bond scission of adsorbed Nb(CH3)3 that gives Nb(CH3)2* and CH3* on the Si-terminated (10-12) surface of NbSi2 / harmonic transition-state theory on rev-vdW-DF2 (remark: this method missed its lab check on barriers; a bond is so stretched that an adsorbate may be little more than its pieces; an earlier saddle may be higher; only an estimate, as no saddle converged) / log10 of the backward rate constant in site⁻¹ s⁻¹ at 300 °C and unit coverages 5.1
BBB* dissociation to B2* + B* over the Ru/Si-terminated CsCl-type RuSi(110) slab / harmonic transition-state theory on optB88-vdW//rev-vdW-DF2 (remark: the same calculation in rev-vdW-DF2 missed its lab check on barriers; the saddle has no imaginary mode on a rigid slab; the surface itself rearranges) / log10 of the backward rate constant in site⁻¹ s⁻¹ at 300 °C and unit coverages 8.6
reaction Ni(tmeda)Cl* + Al(CH3)3Cl* → Ni(tmeda)(CH3)Cl* + Al(CH3)2Cl* on Al/Ni-terminated NiAl(110), tmeda: tetramethylethylenediamine / harmonic transition-state theory on RPBE//rev-vdW-DF2 (remark: a bond is so stretched that an adsorbate may be little more than its pieces; the barrier may be far too high, as the path may not begin at the reactant's lowest pose; only an estimate, as no saddle converged; further bonds break past the saddle) / log10 of the backward rate constant in site⁻¹ s⁻¹ at 300 °C and unit coverages -10.1
decomposition of adsorbed cyclo[CH(SiH)CHCHCHCH] into the adsorbates cyclo[CH(Si)CHCHCHCH] and H on ScSi(010) terminated by Sc and Si (unit cell with c < a < b) / harmonic transition-state theory on RPBE//rev-vdW-DF2 / log10 of the backward rate constant in site⁻¹ s⁻¹ at 300 °C and unit coverages 7.7
Al(CH3)2ClF* + TiF3* -> Ti(CH3)F3* + Al(CH3)ClF* on γ-TiAl(110) with Al termination / harmonic transition-state theory on RPBE//rev-vdW-DF2 (remark: the saddle is only one stage's, and another may be higher; the barrier may be too low, as DFT didn't follow the whole path; DFT didn't follow the whole path) / log10 of the backward rate constant in site⁻¹ s⁻¹ at 300 °C and unit coverages 1.9
Br atom transfer from adsorbed TaBr4 to the Si-terminated TaSi2(10-12) surface, leaving TaBr3* / harmonic transition-state theory on r2SCAN+rVV10//rev-vdW-DF2 (remark: the same calculation in rev-vdW-DF2 missed its lab check on barriers; the surface itself rearranges) / log10 of the backward rate constant in site⁻¹ s⁻¹ at 300 °C and unit coverages 5.3
decomposition SiN(CH3)2* → N(CH3)2* + Si* over Ni-terminated δ-Ni2Si(100), indexed with b < a < c / harmonic transition-state theory on r2SCAN+rVV10//rev-vdW-DF2 (remark: the same calculation in rev-vdW-DF2 missed its lab check on barriers; the surface itself rearranges) / log10 of the backward rate constant in site⁻¹ s⁻¹ at 300 °C and unit coverages 7.2
splitting of adsorbed SiIOH into adsorbed SiOH and one iodine adatom on the silicon-terminated (10-11) plane of hexagonal MoSi2 / harmonic transition-state theory on r2SCAN+rVV10//rev-vdW-DF2 (remark: the same calculation in rev-vdW-DF2 missed its lab check on barriers; the surface itself rearranges; the saddle has no imaginary mode on a rigid slab; the barrier may be too low, as DFT didn't follow the whole path) / log10 of the backward rate constant in site⁻¹ s⁻¹ at 300 °C and unit coverages 4.5
CH2C(ads) → CH2(ads) + C(ads) on mixed-terminated (Co/Si) CoSi(100) / harmonic transition-state theory on RPBE//rev-vdW-DF2 (remark: the surface itself rearranges) / log10 of the backward rate constant in site⁻¹ s⁻¹ at 300 °C and unit coverages 6.3
Al(CH3)3(a) + RuCl4(a) → Al(CH3)3Cl(a) + RuCl3(a) on a Ru(0001) surface / harmonic transition-state theory on rev-vdW-DF2 (remark: this method missed its lab check on barriers; a bond is so stretched that an adsorbate may be little more than its pieces; only an estimate, as no saddle converged) / log10 of the backward rate constant in site⁻¹ s⁻¹ at 300 °C and unit coverages 7.6
surface reaction MoO(NH3)Cl4(ads) → MoO(HCl)(NH2)Cl3(ads) on Mo/N-terminated β-Mo2N(001) / harmonic transition-state theory on rev-vdW-DF2 (remark: this method missed its lab check on barriers; a lower minimum than the products' lies just after the saddle) / log₁₀ of the backward rate constant kb (s⁻¹) at 300 °C 11.3
Si3H8(ads) → SiH3SiHSiH3(ads) + H(ads) on NiSi(010) (Ni/Si termination, b < a < c) / harmonic transition-state theory on rev-vdW-DF2 (remark: this method missed its lab check on barriers; the surface itself rearranges; a bond is so stretched that an adsorbate may be little more than its pieces; further bonds break past the saddle) / log10 of the backward rate constant in site⁻¹ s⁻¹ at 300 °C and unit coverages 5.0
CH3OH* + O* → CH3O* + OH* step on the (110) surface of W / harmonic transition-state theory on optB88-vdW//rev-vdW-DF2 (remark: the same calculation in rev-vdW-DF2 missed its lab check on barriers) / log10 of the backward rate constant in site⁻¹ s⁻¹ at 300 °C and unit coverages 9.2
surface reaction AlHI2_ads → AlI2_ads + H_ads on IrAl(110), Al/Ir termination / harmonic transition-state theory on rev-vdW-DF2 (remark: this method missed its lab check on barriers) / log10 of the backward rate constant in site⁻¹ s⁻¹ at 300 °C and unit coverages 10.7 / base-10 logarithm of the reactive sticking coefficient at 300 °C 0.0
Al(CH3CH(CH2)CH3)2* + CuCl* → Al(CH3CH(CH2)CH3)2Cl* + Cu* on the Al-terminated θ-CuAl2(001) surface / harmonic transition-state theory on rev-vdW-DF2 (remark: this method missed its lab check on barriers; the surface itself rearranges; the saddle has no imaginary mode on a rigid slab) / log10 of the backward rate constant in site⁻¹ s⁻¹ at 300 °C and unit coverages 5.9
reaction TiCpCl3* + Al* → TiCpCl2* + AlCl* on Al-terminated Al3Ti(110) / harmonic transition-state theory on optB88-vdW//rev-vdW-DF2 (remark: the same calculation in rev-vdW-DF2 missed its lab check on barriers; a lower path, on which other bonds change too, may exist) / log10 of the backward rate constant in site⁻¹ s⁻¹ at 300 °C and unit coverages -0.8
formation of TiF* and HF* from TiF2* and H* on the Si-terminated (021) surface of C49-TiSi2 (lattice constants a < c < b) / harmonic transition-state theory on optB88-vdW//rev-vdW-DF2 (remark: the same calculation in rev-vdW-DF2 missed its lab check on barriers; the saddle is only one stage's, and another may be higher; DFT didn't follow the whole path) / log10 of the backward rate constant in site⁻¹ s⁻¹ at 300 °C and unit coverages 10.5
reaction Pt(cyclo[CH2CH2CHCHCH2CHCHCH])(CH3)2* → Pt(CH3)2* + cyclo[CH2CH2CHCHCH2CHCHCH]* on Si-terminated PtSi(011) (axes b < a < c) / harmonic transition-state theory on r2SCAN+rVV10//rev-vdW-DF2 (remark: the same calculation in rev-vdW-DF2 missed its lab check on barriers; a pose with a barely broken bond is lower; the surface itself rearranges; the saddle is mainly another motion than the bond's breaking) / log10 of the backward rate constant in site⁻¹ s⁻¹ at 300 °C and unit coverages -6.8
H2O(a) + O(a) → 2 OH(a) step at the molybdenum (111) surface / harmonic transition-state theory on optB88-vdW//rev-vdW-DF2 (remark: the same calculation in rev-vdW-DF2 missed its lab check on barriers) / log10 of the backward rate constant in site⁻¹ s⁻¹ at 300 °C and unit coverages 9.1
HCOOH* → HCOO* + H* on Cp-precovered Rh(111) (1.9 Cp/nm²), supercell area of 1.57 nm² / harmonic transition-state theory on RPBE//rev-vdW-DF2 / log10 of the backward rate constant in site⁻¹ s⁻¹ at 300 °C and unit coverages 6.8
elementary step SiBr2I2* + * → SiBrI2* + Br* on tetragonal WSi2(112) with Si termination / harmonic transition-state theory on r2SCAN+rVV10//rev-vdW-DF2 (remark: the same calculation in rev-vdW-DF2 missed its lab check on barriers) / log10 of the backward rate constant in site⁻¹ s⁻¹ at 300 °C and unit coverages -1.9 / base-10 logarithm of the reactive sticking coefficient at 300 °C 0.0
cyclo[CH2CH2CH2CH2CH2CH2CH2CH2]* + * → cyclo[CH2CH2CH2CH2CH2CH2CH2CH]* + H* over Ir(111) / harmonic transition-state theory on RPBE//rev-vdW-DF2 / log10 of the backward rate constant in site⁻¹ s⁻¹ at 300 °C and unit coverages 6.6 / base-10 logarithm of the reactive sticking coefficient at 300 °C -15.5
the reaction RuO4* → RuO3* + O* on Al-terminated RuAl(100) / harmonic transition-state theory on r2SCAN+rVV10//rev-vdW-DF2 (remark: the same calculation in rev-vdW-DF2 missed its lab check on barriers; the barrier may be too low, as DFT didn't follow the whole path) / log10 of the backward rate constant in site⁻¹ s⁻¹ at 300 °C and unit coverages 5.1 / base-10 logarithm of the reactive sticking coefficient at 300 °C 0.0
CCHCHCHCC(ads) → CCHCHCHC(ads) + C(ads) on mixed-terminated (Al/Sc) Al3Sc(111) / harmonic transition-state theory on r2SCAN+rVV10//rev-vdW-DF2 (remark: the same calculation in rev-vdW-DF2 missed its lab check on barriers; an adsorbed atom has sunk below the surface) / log10 of the backward rate constant in site⁻¹ s⁻¹ at 300 °C and unit coverages 2.9
H scission step SiH3OC(CH3)(CHC(CH3)(O))* → SiH2OC(CH3)(CHC(CH3)(O))* + H* on the Co/Si termination of CoSi2(110) / harmonic transition-state theory on rev-vdW-DF2 (remark: this method missed its lab check on barriers; it probably has a faster way to split) / log10 of the backward rate constant in site⁻¹ s⁻¹ at 300 °C and unit coverages 2.7 / base-10 logarithm of the reactive sticking coefficient at 300 °C 0.0
H atom transfer from adsorbed COH to the Al-terminated Al3Ta(110) surface, leaving CO* / harmonic transition-state theory on r2SCAN+rVV10//rev-vdW-DF2 (remark: the same calculation in rev-vdW-DF2 missed its lab check on barriers; a lower minimum than the products' lies just after the saddle) / log10 of the backward rate constant in site⁻¹ s⁻¹ at 300 °C and unit coverages 0.8
reaction Si2* → 2 Si* on Si-terminated NiSi2(111) / harmonic transition-state theory on RPBE//rev-vdW-DF2 / log10 of the backward rate constant in site⁻¹ s⁻¹ at 300 °C and unit coverages 4.9
reaction Co(acac)3* → Co(CH3C(O)CHC(CH2)O)(acac)2* + H* on Al/Co-terminated CoAl(110), acac: acetylacetonate / harmonic transition-state theory on rev-vdW-DF2 (remark: this method missed its lab check on barriers; close to its periodic image, so may depend on the cell's size) / log10 of the backward rate constant in site⁻¹ s⁻¹ at 300 °C and unit coverages 1.0
reaction Ni(EtCp)2* → Ni(cyclo[C(CHCH3)CHCHCHCH])(EtCp)* + H* on Ni(111) / harmonic transition-state theory on r2SCAN+rVV10//rev-vdW-DF2 (remark: the same calculation in rev-vdW-DF2 missed its lab check on barriers; its magnetic state may differ from rev-vdW-DF2's) / log10 of the backward rate constant in site⁻¹ s⁻¹ at 300 °C and unit coverages -6.5
step in which adsorbed Al(CH3)3 and adsorbed RhCl(PF3)2 react to give adsorbed Al(CH3)3Cl and adsorbed Rh(PF3)2 on Al/Rh-terminated RhAl(110) / harmonic transition-state theory on optB88-vdW//rev-vdW-DF2 (remark: the same calculation in rev-vdW-DF2 missed its lab check on barriers; a pose with a barely broken bond is lower; only an estimate, as no saddle converged) / log10 of the backward rate constant in site⁻¹ s⁻¹ at 300 °C and unit coverages 6.8